ωB97M(2)//PBE0-D3(BJ) run on the gas-phase reaction SnCl4(PMe3) → SnCl4 + PMe3 (remark: not checked against measurements) finished: BDE_298 = 79.3 kJ mol⁻¹
CCSD(T)//ωB97X-D3(BJ) run on the gas-phase dissociative electron attachment e⁻ + MnOF → MnO⁻ + F (remark: not checked against measurements; spin-contaminated) finished: thermochemical threshold at 0 K = 3.51 eV
PBEsol run on VSi2 (P6222), antisite disorder, long-range order parameter 0.50, where 1 is ordered and 0 random (remark: the lattice partly rebuilt itself on relaxing; a cell changed shape, which a film might not allow) finished: minimum interatomic distance r_min for V-V pairs = 2.39 angstrom, minimum interatomic distance r_min for V-Si pairs = 2.30 angstrom, minimum interatomic distance r_min for Si-Si pairs = 2.31 angstrom
LDA run on wurtzite Ga0.75Sc0.25N doped with 2.08% B on the cation sites, stress-free, one quasi-random Ga35Sc12BN48 cell, uniform polarization reversal through the layered hexagonal structure (remark: not checked against measurements) finished: polarization reversal barrier = 249.8 meV per formula unit, relative energy of the reversed state (initial state = 0, dopants not redistributed) = -0.6 meV per formula unit
r2SCAN+rVV10 run on single Re atom on freestanding 1H-MoS2 monolayer with two adjacent S vacancies in the top S layer, where it lands from below (remark: this method missed its lab check) finished: out-of-plane position relative to the sheet center plane = -2.92 angstrom
B2GP-PLYP-D3(BJ)//ωB97X-D3(BJ) run on the gas-phase dissociative electron attachment e⁻ + IrF2Cl → IrFCl + F⁻ (remark: not checked against measurements) finished: thermochemical threshold at 0 K = -0.08 eV
transition-state theory on RPBE//r2SCAN+rVV10 run on H-terminated Si(001)-(2×1) apart from the reaction site, with one Sb atom in the nearest equivalent top-layer site not bonded to the reaction site, reaction Cl* + H* → HCl(g) (recombinative desorption) at neighbouring atoms of two dimers in one row (Si-Cl and Si-H), no H on Sb, 2.36 nm² cell (remark: r2SCAN+rVV10 missed its lab check on barriers; the products lie above the transition state) finished: log10 of the rate constant in s⁻¹ at 400 °C = -5.9, log10 of the rate constant in s⁻¹ at 600 °C = -1.3, log10 of the rate constant in s⁻¹ at 800 °C = 1.6, log10 of the rate constant in s⁻¹ at 1000 °C = 3.5
r2SCAN-D4//ωB97X-D3(BJ) run on vapor-phase conversion of TaI5 and Al(CH3)3 into Ta(CH3)I4 and Al(CH3)2I by exchange of ligands (remark: not checked against measurements) finished: enthalpy change from reactants to products at 298 K = -33.8 kJ mol⁻¹
ωB97M(2)//PBE0-D3(BJ) run on gas-phase reaction MoOCl4 + SiH4 → Mo(O)HCl3 + SiH3Cl (remark: not checked against measurements) finished: reaction enthalpy change, ΔH_rxn (298 K) = -24.3 kJ mol⁻¹
HSE06+D3(BJ) + transition-state theory with a kT/h prefactor run on V_O near the a-HfO2/1L-WSe2 interface, 2.5 Å into the amorphous HfO2 from interface 1, total charge +1, reaction: H in the O vacancy → the vacancy + H on a nearby anion (remark: one path at one site in one model; not checked against measurements) finished: log10 of the ZPE-corrected forward rate constant in s⁻¹ at 125 °C = -14.7, log10 of the ZPE-corrected forward rate constant in s⁻¹ at 400 °C = -3.2
optB88-vdW//rev-vdW-DF2 run on CH3C(CH2)CH3 adsorbed on the (10-12) facet of TaSi2 with Si as the terminating layer (remark: the same calculation in rev-vdW-DF2 missed its lab check) finished: energy of adsorption (negative = exothermic) = -0.91 eV, formation energy referenced to gas-phase CH4 and H2 = 2.36 eV
LAK + Boltzmann transport with a constant relaxation time run on CaIrIn4 (Pmma), r2SCAN structure, axes b < c < a (remark: the same calculation in r2SCAN missed its lab check on Hall coefficients for a constant mean free path) finished: ordinary low-field Hall coefficient RH for B ∥ a at 295 K (negative for electrons) = 9.72 ×10⁻¹⁰ m³/C, ordinary Hall coefficient R0 at 295 K in a weak field parallel to b (negative for electron-like carriers) = 10.5 ×10⁻¹⁰ m³/C, low-field ordinary Hall coeff. (295 K, B ∥ c, n-type negative) = 8.04 ×10⁻¹⁰ m³/C, low-field ordinary Hall constant at 295 K, averaged over field directions (positive if hole-like) = 9.42 ×10⁻¹⁰ m³/C
HISS run on threefold-coordinated Ga with a dangling bond, bonded to two As and one O, near the interface of Al2O3 on the cation-terminated In0.5Ga0.5As(001) surface, 0.5 Å into the In0.5Ga0.5As from interface 2, the lower cation-terminated (001) face of In0.5Ga0.5As against Al2O3, total charge +1, reaction: Ga-H + H on an anion → bare Ga + H2 (remark: one path at one site in one model; not checked against measurements) finished: forward energy barrier = 1.06 eV, reverse barrier = 0.34 eV, reaction energy = 0.72 eV
ωB97M(2)//PBE0-D3(BJ) run on gas-phase reaction Si(NMe2)2 → Si(NMe2) + NMe2 (remark: not checked against measurements) finished: BDE_298 = 355.6 kJ mol⁻¹
harmonic transition-state theory on RPBE//rev-vdW-DF2 run on the reaction SiH3I* → SiH2I* + H* on Si-terminated NbSi2(10-12) (remark: it probably has a faster way to split; the saddle is mainly another motion than the bond's breaking; the reactant is unbound in this method, so this means little) finished: log₁₀ of the forward rate constant kf (s⁻¹) at 200 °C = 10.2, log₁₀ of the forward rate constant kf (s⁻¹) at 300 °C = 10.5, log₁₀ of the forward rate constant kf (s⁻¹) at 400 °C = 10.8
LAK on r2SCAN geometries run on InGaZnO4 (amorphous, quench rate = 3 K/ps), O atom (bonded to 1 In, 1 Ga and 1 Zn at 1.81 to 2.04 Å), defect-free, quenched sample 2 (remark: such values missed their lab check; a learned potential made the glass) finished: ¹⁷O C_Q = 5.58 MHz
HSE06 run on diamond cubic Si (#227), divacancy, charge +1, spin 1/2, about C2h symmetry, nucleus: Si with 4 Si at 2.36 Å, 5.88 Å from the atom with the most spin, mean of 2 alike (remark: the ground state is unsure; not the lowest state that a search found) finished: spin density integrated over the atom's Voronoi cell = 0.008 electrons, atomic s spin population ρs (PAW sphere) = 0.001 electrons, Np↑ − Np↓ in the atom's PAW sphere = 0.002 electrons
ωB97M-V/C-PCM//B3LYP-D4 run on Si-O bond breaking by H2O, with assistance from H2SO4, in the water-solvated Si(OH)F2-OSiH3 cluster model of SiO2, 3 further explicit waters, etchant at 1 mol/L, its parts already together, associative path (remark: this method missed its lab check) finished: ΔG(separated reactants → reactant complex) at 25 °C = 11.1 kJ mol⁻¹, G_rel of the 1st TS (forming Si–O bond, 25 °C, zero at separated reactants) = 52.2 kJ mol⁻¹, free energy of intermediate 1 (adduct) at 25 °C with respect to the separated reactants = 36.1 kJ mol⁻¹, ΔG(separated reactants → TS2) at 25 °C with 2 H transfers in TS2 = 49.6 kJ mol⁻¹, Gibbs free energy of the second intermediate (adduct) relative to the separated reactants at 25 °C = 44.4 kJ mol⁻¹, relative Gibbs energy of TS3 (Si-O scission, 25 °C, separated reactants = 0) = 46.4 kJ mol⁻¹
r2SCAN run on amorphous gallium zinc oxide with an atomic Ga:Zn ratio of 5:1, O atom (bonded to 2 Ga and 1 Zn; 3.43 Å from the defect) at interstitial H (charge -1; as a hydroxyl; nearest metals Ga at 2.6 Å, Zn at 2.7 Å, Ga at 3.1 Å, Ga at 3.2 Å and Ga at 3.3 Å) (remark: not checked against measurements; a learned potential made the glass; metals trap two of the electrons, and in HSE06 such forms are almost never as stable as charge +1; includes a lasting rearrangement of the glass; without the cell's charged background, about 0.2 eV higher per unit of positive charge; with the core hole its sign may differ) finished: initial-state O 1s binding energy relative to the average for oxygen in the defect-free film = -0.76 eV, initial-state chemical shift of the O 1s XPS binding energy from the same atom's defect-free value = -0.86 eV
PBEsol + non-self-consistent spin-orbit coupling on rescaled r2SCAN geometries run on IrAl (Pm-3m), free-standing 1.12 nm thick (111) film, 13 atomic layers, both faces Al-terminated, 300 K, current along [1-21] (remark: not checked against measurements) finished: ballistic conductance per unit width at E − EF = -0.2 eV = 8.29 G₀/nm, ballistic conductance per unit width at E − EF = -0.1 eV = 7.71 G₀/nm, ballistic conductance per unit width at E − EF = +0.1 eV = 7.44 G₀/nm, ballistic conductance per unit width at E − EF = +0.2 eV = 6.63 G₀/nm
B2GP-PLYP-D3(BJ)//ωB97X-D3(BJ) run on the gas-phase dissociative ionization e⁻ + S2F2 → SSF⁺ + F + 2 e⁻, parent molecule: disulfur difluoride (remark: not checked against measurements) finished: thermochemical threshold at 0 K = 12.26 eV
r2SCAN+rVV10//PBE0-D3(BJ) run on gas-phase reaction CH3CHCCCH2 → CH2CCCCH2 + H2 (remark: not checked against measurements) finished: molar enthalpy of reaction at 298 K = 148.8 kJ mol⁻¹
RPBE ΔSCF on r2SCAN+rVV10 geometries run on bare Ru(0001), O atom (in MoO2; bonded to Mo, and to Ru of the surface) of the adsorbed product of the step MoO2Cl* → MoO2* + Cl* (earlier: MoO2Cl2 dissociates at its bond to Cl), coverage 0.99 per nm² (remark: not checked against measurements; the product may have lower forms) finished: O 1s core-level shift (CLS) from O bound to Mo in gas-phase MoO2Cl2 after conversion to the vacuum scale by adding the adsorbate-free surface's work function = -3.87 eV
HSE06 on r2SCAN+rVV10 geometries run on zinc blende AlN with Lu on 25% of the cation sites, stress-free, one quasi-random Al36Lu12N48 cell (remark: not checked against measurements) finished: energy relative to the wurtzite phase = 112.8 meV per formula unit